DFT results

2H-MoSe2:S (P63/mmc, [S] = 6.7×10²⁰ cm⁻³, 2.08% of Se sites), bulk layered crystal, periodic array of neutral dopants, at the undoped r2SCAN+rVV10 lattice, no spin-orbit coupling by HSE06 on r2SCAN+rVV10 geometries (remark: not checked against measurements) => conduction band velocity renormalization v/v_undoped at the nominal Fermi level for one electron per dopant (corrected for Brillouin-zone folding) 0.99, spectral weight retained by the unfolded CB at the energy that one electron per dopant would fill it to 99 %, S character of the CB (at EF for 1 e⁻ per dopant) 0.5 %, replaced-atom character of the undoped conduction band at the energy corresponding to a filling of one electron per dopant 0.5 %
Tl-doped Si3Ge (P-4m2, 3.12% of Ge sites substituted, 3.8×10²⁰ cm⁻³), ordered alloy, periodic array of neutral dopants, at the undoped r2SCAN lattice, no spin-orbit coupling by LAK on r2SCAN geometries (remark: not checked against measurements; the mass is rough, as the band is strongly mixed) => Fermi velocity relative to that of the undoped band, corrected for supercell zone folding 0.88
cubic BN (F-43m) with Be/(Be+B) = 1.56% (1.3×10²¹ cm⁻³), periodic array of neutral dopants, at the undoped r2SCAN lattice, no spin-orbit coupling by r2SCAN (remark: not checked against measurements) => Fermi velocity relative to that of the undoped band, corrected for supercell zone folding 0.92, spectral weight of the unfolded band at the Fermi surface 88 %, Be character of the band at the Fermi surface 2.0 %, Fermi-surface band character from the original atom on the dopant site, before substitution 0.2 %
Se-doped 3C-SiC (F-43m) with 3.12% of the Si sites substituted (1.5×10²¹ cm⁻³), periodic array of neutral dopants, at the undoped r2SCAN lattice, site symmetry -43m, no spin-orbit coupling by r2SCAN (remark: not checked against measurements; another form is close in energy, and other methods may prefer it; the mass is rough, as the band is strongly mixed) => Fermi velocity relative to that of the undoped band, corrected for supercell zone folding 0.75
2H-WSe2 (P63/mmc) with S on 1% of the Se sites (3.2×10²⁰ cm⁻³), bulk layered crystal, periodic array of neutral dopants, at the undoped r2SCAN+rVV10 lattice, no spin-orbit coupling by TASK on r2SCAN+rVV10 geometries (remark: not checked against measurements) => conduction band velocity renormalization v/v_undoped at the nominal Fermi level for one electron per dopant (corrected for Brillouin-zone folding) 1, spectral weight retained by the unfolded CB at the energy that one electron per dopant would fill it to 99 %, S character of the CB (at EF for 1 e⁻ per dopant) 0.3 %, replaced-atom character of the undoped conduction band at the energy corresponding to a filling of one electron per dopant 0.4 %
cubic BN (F-43m) with Si/(Si+N) = 1.56% (1.3×10²¹ cm⁻³), periodic array of neutral dopants, at the undoped r2SCAN lattice, site symmetry 3m, no spin-orbit coupling by LAK on r2SCAN geometries (remark: not checked against measurements; another form is close in energy, and other methods may prefer it) => unfolded valence-band group velocity relative to the undoped host at the one-hole-per-dopant Fermi level 0.82, spectral weight retained by the unfolded valence band at the level one hole per dopant would reach 82 %, Si contribution to the valence band at the one-hole-per-dopant level 0.9 %, valence-band character on the replaced host atom in the undoped crystal at the one-hole-per-dopant Fermi level 1.3 %
2H-WS2:Sb (P63/mmc, [Sb] = 7.7×10²⁰ cm⁻³, 2.08% of S sites), bulk layered crystal, periodic array of neutral dopants, at the undoped r2SCAN+rVV10 lattice, no spin-orbit coupling by LAK on r2SCAN+rVV10 geometries (remark: not checked against measurements) => Fermi velocity relative to that of the undoped band, corrected for supercell zone folding 0.87, spectral weight of the unfolded band at the Fermi surface 78 %, Sb character of the band at the Fermi surface 7.2 %, Fermi-surface band character from the original atom on the dopant site, before substitution 0.7 %
substitutionally W-doped Zn2SnO4 (P4122) (6.25% of Zn sites, 1.5×10²¹ cm⁻³), periodic array of neutral dopants, site beside 6 O, at the undoped r2SCAN lattice, site symmetry 2, no spin-orbit coupling by r2SCAN (remark: not checked against measurements) => Fermi velocity relative to that of the undoped band, corrected for supercell zone folding 0.96, spectral weight of the unfolded band at the Fermi surface 95 %, W character of the band at the Fermi surface 3.6 %, Fermi-surface band character from the original atom on the dopant site, before substitution 1.1 %
Ti-doped ZnO (P63mc, 1.39% of Zn sites substituted, 5.9×10²⁰ cm⁻³), periodic array of neutral dopants, at the undoped r2SCAN lattice, no spin-orbit coupling by r2SCAN (remark: not checked against measurements) => Fermi velocity relative to that of the undoped band, corrected for supercell zone folding 0.98, spectral weight of the unfolded band at the Fermi surface 96 %, Ti character of the band at the Fermi surface 1.6 %, Fermi-surface band character from the original atom on the dopant site, before substitution 0.6 %
AlP (F-43m) with Cd on 1.56% of the Al sites (3.8×10²⁰ cm⁻³), periodic array of neutral dopants, at the undoped r2SCAN lattice, no spin-orbit coupling by r2SCAN (remark: not checked against measurements; its carriers are neither clearly free nor bound) => unfolded valence-band group velocity relative to the undoped host at the one-hole-per-dopant Fermi level 0.78, spectral weight retained by the unfolded valence band at the level one hole per dopant would reach 55 %, Cd contribution to the valence band at the one-hole-per-dopant level 7.1 %, valence-band character on the replaced host atom in the undoped crystal at the one-hole-per-dopant Fermi level 0.3 %
AlSb (F-43m) at a substitutional C doping level of 5.4×10²⁰ cm⁻³ (Sb-site dopant fraction x = 3.12%), periodic array of neutral dopants, at the undoped r2SCAN+rVV10 lattice, no spin-orbit coupling by HSE06 on r2SCAN geometries (remark: not checked against measurements) => Fermi velocity relative to that of the undoped band, corrected for supercell zone folding 0.99, spectral weight of the unfolded band at the Fermi surface 86 %, C character of the band at the Fermi surface 0.4 %, Fermi-surface band character from the original atom on the dopant site, before substitution 2.7 %
substitutionally Si-doped Zn2SnO4 (P4122) (6.25% of Zn sites, 1.5×10²¹ cm⁻³), periodic array of neutral dopants, site beside 4 O, at the undoped r2SCAN lattice, site symmetry 2, no spin-orbit coupling by LAK on r2SCAN geometries (remark: not checked against measurements; another form is close in energy, and other methods may prefer it) => Fermi velocity relative to that of the undoped band, corrected for supercell zone folding 0.96, spectral weight of the unfolded band at the Fermi surface 94 %, Si character of the band at the Fermi surface 1.1 %, Fermi-surface band character from the original atom on the dopant site, before substitution 1.8 %
α-Ga2O3 (R-3c) with Al on 6.25% of the Ga sites (2.6×10²¹ cm⁻³), periodic array of neutral dopants, at the undoped r2SCAN lattice, no spin-orbit coupling by r2SCAN (remark: not checked against measurements) => conduction band velocity renormalization v/v_undoped at the nominal Fermi level for one electron per dopant (corrected for Brillouin-zone folding) 0.99, spectral weight retained by the unfolded CB at the energy that one electron per dopant would fill it to 98 %, Al character of the CB (at EF for 1 e⁻ per dopant) 0.7 %, replaced-atom character of the undoped conduction band at the energy corresponding to a filling of one electron per dopant 3.2 %
GaP (F-43m) at a substitutional Zn doping level of 3.9×10²⁰ cm⁻³ (Ga-site dopant fraction x = 1.56%), periodic array of neutral dopants, at the undoped r2SCAN lattice, no spin-orbit coupling by TASK on r2SCAN geometries (remark: not checked against measurements) => Fermi velocity relative to that of the undoped band, corrected for supercell zone folding 0.97, spectral weight of the unfolded band at the Fermi surface 94 %, Zn character of the band at the Fermi surface 2.0 %, Fermi-surface band character from the original atom on the dopant site, before substitution 0.4 %
rutile GeO2 (P42/mnm) with Ta on 6.25% of the Ge sites (2.2×10²¹ cm⁻³), periodic array of neutral dopants, at the undoped r2SCAN lattice, no spin-orbit coupling by LAK on r2SCAN geometries (remark: not checked against measurements) => conduction band velocity renormalization v/v_undoped at the nominal Fermi level for one electron per dopant (corrected for Brillouin-zone folding) 0.99, spectral weight retained by the unfolded CB at the energy that one electron per dopant would fill it to 91 %, Ta character of the CB (at EF for 1 e⁻ per dopant) 1.3 %, replaced-atom character of the undoped conduction band at the energy corresponding to a filling of one electron per dopant 3.4 %
InAs (space group F-43m) doped with Sn to 1.1×10²¹ cm⁻³ (6.25% substitution of As), periodic array of neutral dopants, at the undoped r2SCAN+rVV10 lattice, no spin-orbit coupling by TASK on r2SCAN geometries (remark: not checked against measurements; the mass is rough, as the band is strongly mixed) => Fermi velocity relative to that of the undoped band, corrected for supercell zone folding 1.03
MgZnO2(Pmc21):Sn_Zn 6.25%, 1.3×10²¹ cm⁻³, ordered alloy, periodic array of neutral dopants, at the undoped r2SCAN lattice, no spin-orbit coupling by LAK on r2SCAN geometries (remark: not checked against measurements) => conduction band velocity renormalization v/v_undoped at the nominal Fermi level for one electron per dopant (corrected for Brillouin-zone folding) 0.90, spectral weight retained by the unfolded CB at the energy that one electron per dopant would fill it to 74 %, Sn character of the CB (at EF for 1 e⁻ per dopant) 6.1 %, replaced-atom character of the undoped conduction band at the energy corresponding to a filling of one electron per dopant 2.0 %
Se-doped β-Ga2O3 (C2/m, 5.56% of O sites substituted, 3.2×10²¹ cm⁻³), periodic array of neutral dopants, site beside 3 Ga (1 of them tetrahedral), at the undoped r2SCAN lattice, no spin-orbit coupling by TASK on r2SCAN geometries (remark: not checked against measurements) => conduction band velocity renormalization v/v_undoped at the nominal Fermi level for one electron per dopant (corrected for Brillouin-zone folding) 0.98, spectral weight retained by the unfolded CB at the energy that one electron per dopant would fill it to 88 %, Se character of the CB (at EF for 1 e⁻ per dopant) 3.1 %, replaced-atom character of the undoped conduction band at the energy corresponding to a filling of one electron per dopant 3.0 %
Sc-doped GaN (P63mc, 1.39% of Ga sites substituted, 6.1×10²⁰ cm⁻³), periodic array of neutral dopants, at the undoped r2SCAN lattice, no spin-orbit coupling by r2SCAN (remark: not checked against measurements) => conduction band velocity renormalization v/v_undoped at the nominal Fermi level for one electron per dopant (corrected for Brillouin-zone folding) 0.99, spectral weight retained by the unfolded CB at the energy that one electron per dopant would fill it to 99 %, Sc character of the CB (at EF for 1 e⁻ per dopant) 0.5 %, replaced-atom character of the undoped conduction band at the energy corresponding to a filling of one electron per dopant 0.5 %
BP (F-43m) at a substitutional S doping level of 6.7×10²⁰ cm⁻³ (P-site dopant fraction x = 1.56%), periodic array of neutral dopants, at the undoped r2SCAN lattice, no spin-orbit coupling by HSE06 on r2SCAN geometries (remark: not checked against measurements) => Fermi velocity relative to that of the undoped band, corrected for supercell zone folding 0.98, spectral weight of the unfolded band at the Fermi surface 93 %, S character of the band at the Fermi surface 3.2 %, Fermi-surface band character from the original atom on the dopant site, before substitution 1.0 %
InP (space group F-43m) doped with B to 1.2×10²¹ cm⁻³ (6.25% substitution of In), periodic array of neutral dopants, at the undoped r2SCAN+rVV10 lattice, no spin-orbit coupling by LAK on r2SCAN geometries (remark: not checked against measurements) => conduction band velocity renormalization v/v_undoped at the nominal Fermi level for one electron per dopant (corrected for Brillouin-zone folding) 0.92, spectral weight retained by the unfolded CB at the energy that one electron per dopant would fill it to 63 %, B character of the CB (at EF for 1 e⁻ per dopant) 6.4 %, replaced-atom character of the undoped conduction band at the energy corresponding to a filling of one electron per dopant 3.6 %
InAlP2 (P-4m2) with Mg on 3.12% of the Al sites (3.4×10²⁰ cm⁻³), ordered alloy, periodic array of neutral dopants, at the undoped r2SCAN lattice, no spin-orbit coupling by TASK on r2SCAN geometries (remark: not checked against measurements) => Fermi velocity relative to that of the undoped band, corrected for supercell zone folding 0.96, spectral weight of the unfolded band at the Fermi surface 90 %, Mg character of the band at the Fermi surface 0.3 %, Fermi-surface band character from the original atom on the dopant site, before substitution 0.2 %
Ti-doped 3C-SiC (F-43m) with 6.25% of the Si sites substituted (3.0×10²¹ cm⁻³), periodic array of neutral dopants, at the undoped r2SCAN lattice, no spin-orbit coupling by r2SCAN (remark: not checked against measurements) => conduction band velocity renormalization v/v_undoped at the nominal Fermi level for one electron per dopant (corrected for Brillouin-zone folding) 0.80, spectral weight retained by the unfolded CB at the energy that one electron per dopant would fill it to 66 %, Ti character of the CB (at EF for 1 e⁻ per dopant) 37 %, replaced-atom character of the undoped conduction band at the energy corresponding to a filling of one electron per dopant 4.7 %
2H-MoTe2:Si (P63/mmc, [Si] = 5.4×10²⁰ cm⁻³, 2.08% of Te sites), bulk layered crystal, periodic array of neutral dopants, at the undoped r2SCAN+rVV10 lattice, no spin-orbit coupling by LAK on r2SCAN+rVV10 geometries (remark: not checked against measurements) => unfolded valence-band group velocity relative to the undoped host at the one-hole-per-dopant Fermi level 0.72, spectral weight retained by the unfolded valence band at the level one hole per dopant would reach 74 %, Si contribution to the valence band at the one-hole-per-dopant level 0.4 %, valence-band character on the replaced host atom in the undoped crystal at the one-hole-per-dopant Fermi level 0.6 %
CdTe (F-43m) with N on 1.56% of the Te sites (2.3×10²⁰ cm⁻³), periodic array of neutral dopants, at the undoped r2SCAN+rVV10 lattice, no spin-orbit coupling by LAK on r2SCAN geometries (remark: not checked against measurements) => Fermi velocity relative to that of the undoped band, corrected for supercell zone folding 0.96, spectral weight of the unfolded band at the Fermi surface 97 %, N character of the band at the Fermi surface 1.4 %, Fermi-surface band character from the original atom on the dopant site, before substitution 1.3 %
AlSb (F-43m) at a substitutional Zn doping level of 5.4×10²⁰ cm⁻³ (Al-site dopant fraction x = 3.12%), periodic array of neutral dopants, at the undoped r2SCAN+rVV10 lattice, no spin-orbit coupling by TASK on r2SCAN geometries (remark: not checked against measurements) => Fermi velocity relative to that of the undoped band, corrected for supercell zone folding 0.99, spectral weight of the unfolded band at the Fermi surface 91 %, Zn character of the band at the Fermi surface 2.2 %, Fermi-surface band character from the original atom on the dopant site, before substitution 0.4 %
AlP (F-43m) at a substitutional S doping level of 7.6×10²⁰ cm⁻³ (P-site dopant fraction x = 3.12%), periodic array of neutral dopants, at the undoped r2SCAN lattice, no spin-orbit coupling by LAK on r2SCAN geometries (remark: not checked against measurements) => Fermi velocity relative to that of the undoped band, corrected for supercell zone folding 1, spectral weight of the unfolded band at the Fermi surface 93 %, S character of the band at the Fermi surface 3.0 %, Fermi-surface band character from the original atom on the dopant site, before substitution 1.4 %
In2O3 (Ia-3) with Re on 3.12% of the In sites (9.5×10²⁰ cm⁻³), periodic array of neutral dopants, site beside 6 O, at the undoped r2SCAN lattice, site symmetry -3, no spin-orbit coupling by LAK on r2SCAN geometries (remark: not checked against measurements) => Fermi velocity relative to that of the undoped band, corrected for supercell zone folding 0.97, spectral weight of the unfolded band at the Fermi surface 97 %, Re character of the band at the Fermi surface 1.8 %, Fermi-surface band character from the original atom on the dopant site, before substitution 1.8 %
β-Ga2O3:S (C2/m, [S] = 6.3×10²⁰ cm⁻³, on 1.11% of O sites), periodic array of neutral dopants, site beside 3 Ga (1 of them tetrahedral), at the undoped r2SCAN lattice, no spin-orbit coupling by r2SCAN (remark: not checked against measurements) => conduction band velocity renormalization v/v_undoped at the nominal Fermi level for one electron per dopant (corrected for Brillouin-zone folding) 1, spectral weight retained by the unfolded CB at the energy that one electron per dopant would fill it to 98 %, S character of the CB (at EF for 1 e⁻ per dopant) 0.8 %, replaced-atom character of the undoped conduction band at the energy corresponding to a filling of one electron per dopant 0.6 %
cubic BN (F-43m) with C/(C+N) = 6.25% (5.3×10²¹ cm⁻³), periodic array of neutral dopants, at the undoped r2SCAN lattice, no spin-orbit coupling by TASK on r2SCAN geometries (remark: not checked against measurements; the mass is rough, as the band is strongly mixed) => Fermi velocity relative to that of the undoped band, corrected for supercell zone folding 0.97
Zn2SnO4 (P4122) with In on 12.5% of the Zn sites (3.1×10²¹ cm⁻³), periodic array of neutral dopants, site beside 4 O, at the undoped r2SCAN lattice, site symmetry 2, no spin-orbit coupling by LAK on r2SCAN geometries (remark: not checked against measurements; another form is close in energy, and other methods may prefer it) => Fermi velocity relative to that of the undoped band, corrected for supercell zone folding 1, spectral weight of the unfolded band at the Fermi surface 89 %, In character of the band at the Fermi surface 17 %, Fermi-surface band character from the original atom on the dopant site, before substitution 3.6 %
anatase-phase TiO2 (space group I41/amd) with 3.12% of the O atoms replaced by F (1.8×10²¹ cm⁻³), periodic array of neutral dopants, at the undoped r2SCAN lattice, no spin-orbit coupling by LAK on r2SCAN geometries (remark: not checked against measurements) => Fermi velocity relative to that of the undoped band, corrected for supercell zone folding 0.95, spectral weight of the unfolded band at the Fermi surface 97 %, F character of the band at the Fermi surface 0.1 %, Fermi-surface band character from the original atom on the dopant site, before substitution 0.1 %